Simulation summary

crystal & case & method & remark & σ(E$_{form}$) across sites, E$_F$ = E$_{VBM}$, charge +2 [eV] \\
\hline
self-trapped holes (a peroxide at charge +2) in amorphous In-Ga-Zn oxide (In:Ga:Zn = 2:3:1) & electron chemical potential at the CBM, pristine-film reference & r²SCAN & a learned potential made the glass; not checked against measurements, and a related check on crystals missed & 0.48 \\